DFT results

| crystal | space group | functional | result |
|---|---|---|---|
| Mg$_9$O$_{24}$V$_{10}$ | P$\bar{1}$ | r²SCAN+U | E$_f$ -2.68 eV per atom |
| Ca$_3$In$_7$Pt$_4$ | C2/m | DFT (r2SCAN) | Drude plasma frequency 3.83 eV; root-mean-square Fermi velocity 5.64 ×10⁵ m/s; figure of merit ρ$_{0λ}$ 20.2 ×10⁻¹⁶ Ω m²; smallest principal plasma frequency 3.11 eV; maximum plasma frequency 4.87 eV; ρ$_{0λ}$ along the best axis 13.1 ×10⁻¹⁶ Ω m² |
| orthorhombic SrGdCuSe3 | Pnma | r²SCAN+rVV10 | B/G ratio 1.84; longitudinal acoustic velocity 3.84 km/s; shear-wave speed c$_s$ 2.15 km/s; mean sound speed 2.40 km/s; θ$_D$ 246 K; glass limit of κ$_{lat}$ 0.54 W/(m K) |
| InO$_6$RhTe | P$\bar{3}$1c | DFT (r2SCAN) | calculated bandgap 1.12 eV |